Simulation summary

Crystal	Functional	Remark	Barrier to interstitial diffusion of B along [1-12] [eV]	Barrier to interstitial diffusion of B along [1-1-1] [eV]
B diffusion along the Σ3 (110) twist grain boundary in bcc W	DFT-PBEsol	the same calculation in r2SCAN missed its lab check	1.95	2.50